| compound | system | theory | remark | result |
|---|---|---|---|---|
| In₂O₃ (amorphous) | O atom (bonded to 3 In; 3.87 Å from the defect) at interstitial H (charge -1; as a hydroxyl; nearest metals In at 2.6 Å, In at 2.7 Å, In at 2.7 Å, In at 2.9 Å and In at 2.9 Å) | HSE06 on r²SCAN geometries | such values missed their lab check; a learned potential made the glass; metals trap two of the electrons, and in HSE06 such forms are almost never as stable as charge +1; includes a lasting rearrangement of the glass | quadrupole coupling C_Q of ¹⁷O 5.11 MHz |
| amorphous indium zinc oxide with an atomic In:Zn ratio of 1:3 | O atom (bonded to 1 In and 3 Zn at 1.94 to 2.20 Å), non-defective cell, melt-quench realization 5 | HSE06 on r²SCAN geometries | such values missed their lab check; a learned potential made the glass | quadrupole coupling C_Q of ¹⁷O 2.49 MHz |
| amorphous indium gallium oxide with an atomic In:Ga ratio of 2:1 | O atom (bonded to 3 In; 3.81 Å from the defect) at two interstitial H from a split H2 (charge 0; as one H on metal and a hydroxyl; the metals nearest to either H are In at 1.8 Å, Ga at 2.6 Å, In at 2.7 Å, In at 2.7 Å and In at 2.8 Å) | HSE06 on r²SCAN geometries | such values missed their lab check; a learned potential made the glass | quadrupole coupling C_Q of ¹⁷O 5.44 MHz |
| amorphous indium zinc oxide with an atomic In:Zn ratio of 1:1 | O atom (bonded to 4 Zn; 2.66 Å from the defect) at an O vacancy holding one H (charge -1; as H on metal; the missing O was bonded to 1 In and 2 Zn; nearest metals Zn at 1.7 Å, In at 1.9 Å, Zn at 2.0 Å, Zn at 3.1 Å and Zn at 3.4 Å) | HSE06 on r²SCAN geometries | such values missed their lab check; a learned potential made the glass; it may ionize in a larger cell; metals trap two of the electrons, and in HSE06 such forms are almost never as stable as charge +1 | quadrupole coupling C_Q of ¹⁷O 2.52 MHz |
| amorphous gallium zinc oxide with an atomic Ga:Zn ratio of 1:2 | O atom (bonded to 2 Ga and 1 Zn; 1.85 Å from the defect) at interstitial H (charge +1; as a hydroxyl; nearest metals Zn at 2.4 Å, Zn at 2.5 Å, Ga at 2.6 Å, Zn at 2.7 Å and Ga at 3.4 Å) | LAK on r²SCAN geometries | such values missed their lab check; a learned potential made the glass; includes a lasting rearrangement of the glass | quadrupole coupling C_Q of ¹⁷O 4.65 MHz |
| amorphous Ga-Zn oxide (Ga:Zn = 2:1) | O atom (bonded to 2 Ga and 1 Zn; to 2 Ga and 2 Zn without the defect; 3.75 Å from the defect) at an O vacancy holding one H (charge -1; as H on metal; the missing O was bonded to 2 Ga and 1 Zn; nearest metals Ga at 1.7 Å, Zn at 2.0 Å, Ga at 2.5 Å, Zn at 3.0 Å and Ga at 3.1 Å) | DFT (r2SCAN) | such values missed their lab check; a learned potential made the glass; metals trap two of the electrons | quadrupole coupling C_Q of ¹⁷O 3.58 MHz; field-gradient asymmetry η 0.58 |
| amorphous indium gallium zinc oxide with an atomic ratio of In:Ga:Zn = 1:1:2 | O atom (bonded to 2 In and 1 Zn; 3.69 Å from the defect) at an O vacancy with one H 4.3 Å away (charge -1; as H on metal; the missing O was bonded to 2 In and 2 Zn; the metals nearest to the vacant site are In at 1.7 Å, Zn at 1.9 Å, Zn at 2.0 Å, Zn at 2.6 Å and Zn at 3.3 Å) | DFT (r2SCAN) | such values missed their lab check; a learned potential made the glass; it may ionize in a larger cell; metals trap two of the electrons, and in HSE06 such forms are almost never as stable as charge +1; includes a lasting rearrangement of the glass; the sign means little, as η is near 1 | quadrupole coupling C_Q of ¹⁷O 2.89 MHz; field-gradient asymmetry η 0.94 |
| amorphous indium zinc oxide with an atomic In:Zn ratio of 5:1 | O atom (bonded to 3 In; 2.17 Å from the defect) at interstitial H (charge +1; as a hydroxyl; nearest metals Zn at 2.4 Å, In at 2.7 Å, In at 2.8 Å, In at 3.0 Å and In at 3.5 Å) | LAK on r²SCAN geometries | such values missed their lab check; a learned potential made the glass | quadrupole coupling C_Q of ¹⁷O 4.74 MHz |
| amorphous indium gallium zinc oxide with an atomic ratio of In:Ga:Zn = 5:1:6 | O atom (bonded to 4 Zn; 3.19 Å from the defect) at an O vacancy holding one H (charge -1; as H on metal; the missing O was bonded to 2 In and 2 Zn; nearest metals Zn at 2.0 Å, In at 2.0 Å, Zn at 2.2 Å, In at 2.4 Å and Zn at 3.1 Å) | LAK on r²SCAN geometries | such values missed their lab check; a learned potential made the glass; it may ionize in a larger cell; metals trap two of the electrons, and in HSE06 such forms are almost never as stable as charge +1; the sign means little, as η is near 1 | quadrupole coupling C_Q of ¹⁷O -2.04 MHz |
| amorphous indium gallium oxide with an atomic In:Ga ratio of 1:2 | O atom (bonded to 2 In and 1 Ga; to 3 In and 1 Ga without the defect; 2.24 Å from the defect) at an O vacancy (charge +2; the missing O was bonded to 2 In and 1 Ga; nearest metals Ga at 2.2 Å, In at 2.5 Å, Ga at 2.5 Å, In at 2.9 Å and In at 3.5 Å) | LAK on r²SCAN geometries | such values missed their lab check; a learned potential made the glass | quadrupole coupling C_Q of ¹⁷O 4.20 MHz |
| amorphous indium gallium zinc oxide with an atomic ratio of In:Ga:Zn = 1:3:2 | O atom (bonded to 2 Ga and 1 Zn; 2.86 Å from the defect) at an O vacancy (charge 0; the missing O was bonded to 2 Ga and 1 Zn; nearest metals Ga at 1.5 Å, Ga at 1.6 Å, Zn at 1.9 Å, Ga at 3.5 Å and Zn at 3.5 Å) | DFT (r2SCAN) | such values missed their lab check; a learned potential made the glass | quadrupole coupling C_Q of ¹⁷O 3.80 MHz; field-gradient asymmetry η 0.73 |
| amorphous indium gallium zinc oxide with an atomic ratio of In:Ga:Zn = 2:3:1 | O atom (bonded to 1 In, 1 Ga and 2 Zn; 3.20 Å from the defect) at an O vacancy with one H 3.9 Å away (charge -1; as H on metal; the missing O was bonded to 1 In, 2 Ga and 1 Zn; the metals nearest to the vacant site are Zn at 1.5 Å, Ga at 1.8 Å, Ga at 2.1 Å, Zn at 2.6 Å and In at 3.6 Å) | HSE06 on r²SCAN geometries | such values missed their lab check; a learned potential made the glass; metals trap two of the electrons, and in HSE06 such forms are almost never as stable as charge +1 | quadrupole coupling C_Q of ¹⁷O 4.71 MHz |
| amorphous In-Ga oxide (In:Ga = 3:1) | O atom (bonded to 3 In and 1 Ga at 1.87 to 2.17 Å), defect-free, quenched sample 5 | HSE06 on r²SCAN geometries | such values missed their lab check; a learned potential made the glass | quadrupole coupling C_Q of ¹⁷O 1.94 MHz |
| amorphous Ga-Zn oxide (Ga:Zn = 5:1) | O atom (bonded to 3 Ga; 2.81 Å from the defect) at an O vacancy holding one H (charge +1; as H on metal; the missing O was bonded to 3 Ga; nearest metals Ga at 1.6 Å, Ga at 1.9 Å, Ga at 2.3 Å, Ga at 3.2 Å and Ga at 3.6 Å) | DFT (r2SCAN) | such values missed their lab check; a learned potential made the glass; includes a lasting rearrangement of the glass | quadrupole coupling C_Q of ¹⁷O 5.79 MHz; field-gradient asymmetry η 0.81 |
| InGaZnO₄ (amorphous) | O atom (bonded to 2 Ga and 1 Zn; 2.40 Å from the defect) at an O vacancy holding one H (charge -1; as H on metal; the missing O was bonded to 1 In, 1 Ga and 1 Zn; nearest metals Ga at 1.7 Å, Zn at 1.7 Å, In at 2.4 Å, Ga at 2.6 Å and In at 2.9 Å) | HSE06 on r²SCAN geometries | such values missed their lab check; a learned potential made the glass; it may ionize in a larger cell; metals trap two of the electrons, and in HSE06 such forms are almost never as stable as charge +1 | quadrupole coupling C_Q of ¹⁷O 5.46 MHz |
| amorphous indium zinc oxide with an atomic In:Zn ratio of 2:1 | O atom (bonded to 3 In and 1 Zn; 2.93 Å from the defect) at interstitial H (charge -1; as H on metal; nearest metals Zn at 1.9 Å, In at 2.0 Å, Zn at 2.1 Å, Zn at 2.8 Å and In at 3.3 Å) | HSE06 on r²SCAN geometries | such values missed their lab check; a learned potential made the glass; usually not the lowest form at this charge | quadrupole coupling C_Q of ¹⁷O -2.27 MHz |